First-principles data

When hexagonal Al3Ga2RuSc3 (P-62m, #189) is calculated with SG4, the volume is 17.3 Å³/atom.

When Ge substituting for In (4-fold site) in In5S8 (I-4m2) (1 in 10) is calculated with LDA (remark: doubtful: it includes the strain energy of another functional's geometry), the substitution energy is 0.49 eV.

We ran r²SCAN on the (100) surface of Mg4PtCu (I422) (9.6 Å film) and found that its surface energy is 1.24 J/m2.

We ran r²SCAN on triclinic Sc2SbAsO8 (P-1, #2) and found that its mean electron effective mass is 0.50 m_e.

When La4Zn4Al3In (Pm) is calculated with MACE-MPA-0 (machine-learned potential), the transverse speed of sound in a polycrystal is 2.284 km/s and the elastic Debye temperature is 261.9 K.

When the (100) surface of Ti2VO6 (Pnnm) (9.3 Å film) is calculated with HSE06, the surface energy is 0.97 J/m2.

We ran HSE06 on a Si-for-Al substitution (Si_Al) in tetragonal AlInZr2 (P4/mmm, #123) (1 in 8) (remark: doubtful: it includes the strain energy of another functional's geometry) and found that its substitution energy is -0.27 eV.

We ran r²SCAN on the (110) surface of Ta4Mn (I4/m) (10.2 Å film) and found that its surface energy is 2.86 J/m2.

When orthorhombic CdPt4Mg3 (Fmmm, #69) is calculated with MACE-MPA-0 (machine-learned potential), the volume is 16.3 Å³/atom.

When a Co-for-Rh substitution (Co_Rh) in rhombohedral RhInF6 (R-3, #148) (1 in 4) is calculated with PBEsol (remark: doubtful), the theoretical widest gap near the Fermi level is 1.170 eV.

When a Zn-for-Ga substitution (Zn_Ga) (next to 4 As) in rhombohedral Al4Ga2As5Sb (R3, #146) (1 in 8) is calculated with HSE06, the theoretical widest gap near the Fermi level is 1.483 eV and the theoretical gap between filled and empty levels is 0.000 eV.

We ran r²SCAN+SOC on the (110) tetragonal Al4Ru5W surface (P4/mmm, #123) (8.4 Å film) and found that its density of states within about 0.2 eV of the Fermi level is 0.763 states/eV per atom.

When a neutral Fe vacancy (V_Fe) in cubic FeTa3 (Pm-3n, #223) (32-atom cell, Fe-rich) is calculated with PBEsol, the formation energy is 3.87 eV.

We ran PBEsol on orthorhombic Al3Ru6Nb2Ti (Immm, #71) and found that its formation energy is -0.68 eV/atom.

We ran PET-MAD-S 1.6 (machine-learned potential) on Ca substituting for Ba in BaCoSi2 (Pmmn) (1 in 8) and found that its substitution energy is 0.33 eV.

When monoclinic AlGa2PSb2 (Cm, #8) is calculated with HSE06, the theoretical widest gap near the Fermi level is 1.237 eV and the theoretical gap between filled and empty levels is 1.237 eV.